Within hybrid DFT (HSE06), fluorine substituting for oxygen in amorphous indium gallium oxide with In:Ga = 1:5 (O site, originally CN = 3 with r(O–Ga) = 1.87, 1.94 Å and r(O–In) = 2.16 Å) (remark: a learned potential made the glass; not checked against measurements; one site in one model) is found to have a Fermi level, counted upwards from the conduction band minimum, at which the ion takes two electrons and parts into a neutral O vacancy and a distant ion (charge +1) of 0.36 eV. the exit-channel complex of the gas-phase W(CH3)F5 + Al(CH3)3 → W(CH3)2F4 + Al(CH3)2F ligand exchange (spin multiplicity 1) was studied in ωB97X-D3(BJ), where its W-F distance (bond that the reaction breaks) equals 2.14 Å, its W-F Mayer bond order (bond that the reaction breaks) equals 0.40, its Al-C distance (bond that the reaction breaks) equals 4.36 Å, its Al-C Mayer bond order (bond that the reaction breaks) equals 0.00, its W-C distance (bond that the reaction forms) equals 2.11 Å and its W-C Mayer bond order (bond that the reaction forms) equals 1.08. Within CCSD(T)//ωB97X-D3(BJ), electron ionization of gaseous HfF4(AsH3) with neutral loss of HfF4 to leave AsH3⁺ and 2 free electrons (remark: not checked against measurements) is found to have a thermochemical threshold energy at 0 K of 10.00 eV. Within r2SCAN-D4//ωB97X-D3(BJ), WO2Cl2 + GeH3 → WO2Cl + GeH3Cl (abstraction, gas phase) (remark: the same calculation in ωB97M-V missed its lab check on activation energies; the saddle lies below the separated products; strong spin-orbit coupling is left out) is found to have an activation enthalpy at 298 K (from separated reactants, doublet path) of 16.9 kJ/mol. An In atom (with a share of the trapped electrons; neighbours O at 2.09, 2.22, 2.27 and 2.29 Å; nearest metal In at 2.86 Å; 2.52 Å from the defect) at interstitial H (charge -1; as a hydroxyl; nearest metals In at 2.5 Å, In at 2.6 Å, In at 2.8 Å, In at 3.0 Å and In at 3.3 Å) in amorphous In-Ga oxide (In:Ga = 3:1) was studied in DFT (r2SCAN) (remark: such values missed their lab check, which had only other elements; a learned potential made the glass; it may ionize in a larger cell; metals trap two of the electrons, and in HSE06 such forms are almost never as stable as charge +1), where its quadrupole coupling C_Q of ¹¹⁵In equals -266 MHz and its field-gradient asymmetry η equals 0.57. gaseous Nb(CH3N(CH3)NH)((CH3)3CN)(N(CH3)2)2 was studied in ωB97X-D3(BJ), where its dipole moment equals 2.57 D. Within DFT (r2SCAN), an O atom (bonded to 1 In, 1 Ga and 1 Zn; 2.79 Å from the defect) at an O vacancy with one H 2.2 Å away (charge -1; as H on metal; the missing O was bonded to 1 Ga and 2 Zn; the metals nearest to the vacant site are Zn at 1.6 Å, Ga at 1.7 Å, Zn at 1.7 Å, Zn at 2.7 Å and Zn at 3.3 Å) in amorphous InGaZnO4 (remark: not checked against measurements; a learned potential made the glass; it may ionize in a larger cell; metals trap two of the electrons, and in HSE06 such forms are almost never as stable as charge +1; without the cell's charged background, about 0.2 eV higher per unit of positive charge; with the core hole its sign may differ) is found to have an initial-state O 1s binding-energy shift (relative to its element's mean in the defect-free film) of -0.47 eV and an initial-state O 1s binding-energy shift (relative to the same atom without the defect) of -0.20 eV. The reaction NH2(surface) + HBr(g) → Br(surface) + NH3(g) on GaN(10-10) with one NH2 on each top Ga and one H on each top N, after 1.0 NH2 per nm² are replaced by Br (lateral cell area of 0.99 nm²) was studied in rev-vdW-DF2//r2SCAN+rVV10 (remark: not checked against measurements), where its mean reaction energy (from zero up to this coverage) equals -1.14 eV. Within PBEsol ΔSCF on r2SCAN+rVV10 geometries, a B atom (bonded to 3 Cl, and to O of the surface) of intact adsorbed BCl3 on AlN(0001) with 0.75 ML OH and 0.25 ML H2O together capping every top Al atom (coverage = 1.00/nm2) (remark: its lab check passed, but had no case like this; the slab has an unscreened polarization field; the surface is metastable, as it has a lower form; the slab's own field lowers the top's lines by roughly 0.55 eV against the substrate's; a bond of the surface opens) is found to have a core-level B 1s binding energy (from the vacuum level of the adsorbate-free surface, calibrated to one measured line) of 197.53 eV. Within rev-vdW-DF2, the transition state for diffusion of F into the N-terminated ε-TaN(10-11) surface (F areal density 1.2 × 10¹⁴ cm⁻², lowest-energy subsurface site no deeper than 2.15 Å ↔ lowest-energy site at 2.15–4.3 Å depth) (remark: the saddle leads to a state with a displaced host atom) is found to have a largest displacement of a host atom of 1.97 Å and a strain energy of the host lattice of 3.06 eV. A surface O atom (bonded to Si, and to Zr of the adsorbate; 0.4 Å below the adsorbate-free surface's top heavy atom) beside the adsorbed product of the step O-Zr(NMe2)3* + H → O-Zr(NMe2)2(NMeCH2)* + H2 (earlier: Zr(NMe2)4 binds at O-H and loses NMe2 as HNMe2) on α-cristobalite SiO2(101) with 4.9 single silanols per nm² (coverage 0.61 per nm²) was studied in PBEsol ΔSCF on r2SCAN+rVV10 geometries (remark: its lab check passed, but had no case like this; the product may have lower forms), where its core-level O 1s binding energy (from the vacuum level of the adsorbate-free surface, calibrated to one measured line) equals 536.20 eV and its core-level O 1s binding-energy shift (relative to the substrate's own line) equals -1.74 eV. Within HSE06+rVV10 on r2SCAN+rVV10 geometries, one Sc atom on free-standing monolayer h-BN with a 21.8° tilt boundary of pentagons and heptagons, with N-N bonds (remark: not checked against measurements; the highest hop lies on one face, not in the crossing) is found to have a barrier to pass through the sheet from its deepest site of 3.25 eV.